First-principles data

orthorhombic SrCuScTeS$_2$ (space group Cmcm) by HSE06 -> calculated energy gap 1.0 eV
Li2PaTe3 (space group C2/m) by r2SCAN+rVV10 -> calculated energy gap 0.8 eV